Simulation summary

PBEsol ΔSCF on r2SCAN geometries gives a pair made of a S monovacancy and W incorporated on the Mo sublattice in molybdenite (MoS2) (P6_3/mmc) (2H polytype, at the measured lattice, charge 0, atom: S with 1 W at 2.38 Å and 2 Mo at 2.41 to 2.42 Å, 2.4 Å from the defect) (remark: such values missed their lab check, which had only other elements) an E_B(S 2p) − E_B(S 2p, perfect crystal) of 0.10 eV.
PBEsol ΔSCF on r2SCAN geometries gives a pair made of Sn incorporated on the Hf sublattice and S incorporated on the O sublattice in monoclinic HfO2 (P2_1/c) (charge +2, on the O site with 3 Hf at 2.04 to 2.14 Å, atom: S with 1 O at 1.72 Å and 4 Hf at 2.48 to 3.30 Å, part of the defect) (remark: such values missed their lab check, which had only other elements) a S 2p core-level binding energy shift relative to substitutional S on the O site in charge state 0 of 2.90 eV.
HSE06 ΔSCF on r2SCAN geometries gives a pair made of S incorporated on the O sublattice and Be incorporated on the Ga sublattice in β-Ga2O3 (C2/m) (charge -1, on the Ga site with 4 O at 1.84 to 1.87 Å and the O site with 3 Ga at 1.84 to 1.94 Å, atom: S with 1 Be at 2.13 Å and 2 Ga at 2.25 to 2.26 Å, part of the defect) (remark: such values missed their lab check, which had only other elements) a S 2p core-level binding energy shift relative to substitutional S on the O site in charge state 0 of -1.04 eV.
PBEsol ΔSCF on r2SCAN geometries predicts that a pair made of an interstitial H atom and S incorporated on the N sublattice in B1 N1 (F-43m) (charge 0, atom: S with 4 B at 1.77 to 2.00 Å, part of the defect) (remark: such values missed their lab check, which had only other elements) has a S 2p core-level binding energy shift relative to substitutional S on the N site in charge state +1 of -1.65 eV.
r2SCAN ΔSCF predicts that antisite S on the Zn sublattice in zinc-blende ZnS (charge 0, atom: S with 3 Zn at 2.25 Å, 3.2 Å from the defect) (remark: such values missed their lab check, which had only other elements) has an E_B(S 2p) − E_B(S 2p, perfect crystal) of -0.97 eV, an initial-state component of the sulfur 2p XPS chemical shift, referenced to the defect-free host of -1.03 eV and a final-state relaxation contribution to the S 2p BE shift from the perfect-lattice value of 0.06 eV.
PBEsol ΔSCF on HSE06+D3(BJ) geometries predicts that an S atom (bonded to 3 Mo at 2.36 to 2.37 Å; 3.2 Å from the defect's centre; 1.5 Å into the monolayer MoS2 from the other interface) at an S vacancy (charge -1; spin moment 1 μB; 1.6 Å into the monolayer MoS2 from the interface) in a stack of amorphous Al2O3 on monolayer MoS2 (remark: atoms' shifts narrowly missed their lab check; one small model of the interface; the mean of any spin-split line) has a S 2p BE shift with respect to the mean line of pristine 1L MoS2 of -0.48 eV.
PBEsol ΔSCF on r2SCAN geometries predicts that Li on Al's site next to S on N's site in wurtzite AlN (P63mc) (charge -1, atom: S with 1 Li at 2.18 Å and 3 Al at 2.18 to 2.21 Å, part of the defect) (remark: such values missed their lab check, which had only other elements) has a S 2p core-level binding energy shift relative to substitutional S on the N site in charge state +1 of -1.55 eV.